## ordered Mg$_{1.5}$Zn$_{1.5}$La (R3m, no. 160), neutral lanthanum antisite on the magnesium site ($\mathrm{La_{Mg}}$) (next to 4 La, 4 Mg and 6 Zn), calculated in a cell of 32 atoms
r²SCAN+SOC results
D(E) averaged from about 0.4 eV below to about 0.4 eV above E$_F$: 0.467 states/eV per atom

## ordered Ta$_{0.875}$Nb$_{0.125}$ (I4/mmm, no. 139), substitutional zirconium on the tantalum site ($\mathrm{Zr_{Ta}}$) (site 1 of 3), 14.3% Zr-doped
hybrid DFT (HSE06) results
D(E) averaged from about 0.4 eV below to about 0.4 eV above E$_F$: 1.156 states/eV per atom

## Pt5NiCu6 (Immm), neutral Pt vacancy (site 3 of 3), 36-atom cell
hybrid DFT (HSE06) results
D(E) averaged from about 0.4 eV below to about 0.4 eV above E$_F$: 0.467 states/eV per atom

## Ca2PtNiN (P4/mmm)
vdW-DF results
D(E) averaged from about 0.4 eV below to about 0.4 eV above E$_F$: 0.384 states/eV per atom

## Heusler HfPd$_2$Sn (Fm$\bar{3}$m, no. 225)
hybrid DFT (HSE06) results
D(E) averaged from about 0.4 eV below to about 0.4 eV above E$_F$: 0.287 states/eV per atom

## Ta4Cr7Mo (Cmm2), close pair
hybrid DFT (HSE06) results
D(E) averaged from about 0.4 eV below to about 0.4 eV above E$_F$: 0.621 states/eV per atom

## BaRh$_6$Si$_4$ (P$\bar{6}$m2, no. 187), substitutional tin on the silicon site ($\mathrm{Sn_{Si}}$) (9-fold site), 25% Sn-doped
hybrid DFT (HSE06) results
D(E) averaged from about 0.4 eV below to about 0.4 eV above E$_F$: 0.243 states/eV per atom

## Mg2MnIr5B2 (P4/mbm), Cu substituting for Ir (4-fold site), 1 in 20
hybrid DFT (HSE06) results
remark: not the ground state
D(E) averaged from about 0.4 eV below to about 0.4 eV above E$_F$: 0.230 states/eV per atom
spin polarisation in the vicinity of the Fermi level: 4.63 %
largest local spin magnetic moment μ$_{spin}$: 4.050 Bohr magnetons

## USb (Pm$\bar{3}$m, no. 221), substitutional phosphorus on the antimony site ($\mathrm{P_{Sb}}$), 1 in every 16 substituted
DFT (PBEsol) results
D(E) averaged from about 0.4 eV below to about 0.4 eV above E$_F$: 2.471 states/eV per atom
spin polarisation in the vicinity of the Fermi level: 76.71 %
total magnetic moment per cell: 44.6 Bohr magnetons
largest local spin magnetic moment μ$_{spin}$: 2.329 Bohr magnetons

## 2H-NbSe$_2$, substitutional platinum on the niobium site ($\mathrm{Pt_{Nb}}$), 1 in every 8 substituted
HSE06+D3(BJ) results
remark: doubtful: the average over energy may be far from the value at the Fermi level itself, and can even change the other way
D(E) averaged from about 0.4 eV below to about 0.4 eV above E$_F$: 0.360 states/eV per atom

## Ti$_2$Pd$_3$ (C2/m, no. 12), substitutional silver on the titanium site ($\mathrm{Ag_{Ti}}$), 1 in every 12 substituted
DFT (r2SCAN) results
D(E) averaged from about 0.4 eV below to about 0.4 eV above E$_F$: 0.706 states/eV per atom

## Pt9Zn2In (P4/mmm)
HISS results
D(E) averaged from about 0.4 eV below to about 0.4 eV above E$_F$: 0.543 states/eV per atom

## Ba$_8$Rh$_3$Ag (R$\bar{3}$m, no. 166)
DFT (r2SCAN) results
D(E) averaged from about 0.4 eV below to about 0.4 eV above E$_F$: 0.615 states/eV per atom

## Sr$_2$MgAu$_4$In$_3$ (C222, no. 21)
mBEEF results
D(E) averaged from about 0.4 eV below to about 0.4 eV above E$_F$: 0.470 states/eV per atom

## In3GeO6 (Cmc21), neutral O vacancy (site 1 of 4), 40-atom cell
hybrid DFT (HSE06) results
D(E) averaged from about 0.4 eV below to about 0.4 eV above E$_F$: 0.057 states/eV per atom

## Y3Sc3RhPb2 (P-62m)
DFT (PBEsol) results
remark: doubtful: the average over energy may be far from the value at the Fermi level itself, and can even change the other way
D(E) averaged from about 0.4 eV below to about 0.4 eV above E$_F$: 1.138 states/eV per atom

## Nb$_9$BiS$_{17}$ (R3m, no. 160)
HSE06+D3(BJ) results
D(E) averaged from about 0.4 eV below to about 0.4 eV above E$_F$: 0.356 states/eV per atom

## Ta$_3$Nb$_2$C$_2$N$_3$ (P3m1, no. 156), neutral nitrogen vacancy defect ($\mathrm{Vac_{N}}$) (next to 6 Ta), calculated in a cell of 40 atoms
r²SCAN+SOC results
D(E) averaged from about 0.4 eV below to about 0.4 eV above E$_F$: 0.421 states/eV per atom

## Ti$_2$Ta$_2$Ru$_3$Cu (R3m, no. 160), neutral titanium vacancy defect ($\mathrm{Vac_{Ti}}$) (next to 3 Cu and 5 Ru), calculated in a cell of 32 atoms
HISS results
D(E) averaged from about 0.4 eV below to about 0.4 eV above E$_F$: 0.266 states/eV per atom

## HfAu$_2$Al (Fm$\bar{3}$m, no. 225)
vdW-DF2 results
D(E) averaged from about 0.4 eV below to about 0.4 eV above E$_F$: 0.361 states/eV per atom

## Pd$_3$Ni$_3$GeSi$_5$ (P4mm, no. 99)
SOGGA results
D(E) averaged from about 0.4 eV below to about 0.4 eV above E$_F$: 0.311 states/eV per atom

## BaAgSn (P4/nmm, no. 129), neutral silver antisite on the tin site ($\mathrm{Ag_{Sn}}$), calculated in a cell of 24 atoms
hybrid DFT (HSE06) results
D(E) averaged from about 0.4 eV below to about 0.4 eV above E$_F$: 0.451 states/eV per atom

## ordered Ta$_{0.75}$Nb$_{0.25}$W$_2$ (P3m1, no. 156), neutral tungsten vacancy defect ($\mathrm{Vac_{W}}$) (site 2 of 8), calculated in a cell of 36 atoms
hybrid DFT (HSE06) results
D(E) averaged from about 0.4 eV below to about 0.4 eV above E$_F$: 0.504 states/eV per atom

## NbW$_2$MoB$_4$ (Amm2, no. 38), substitutional aluminum on the boron site ($\mathrm{Al_{B}}$) (site 1 of 3), 1 in every 12 substituted
DFT (PBEsol) results
D(E) averaged from about 0.4 eV below to about 0.4 eV above E$_F$: 0.391 states/eV per atom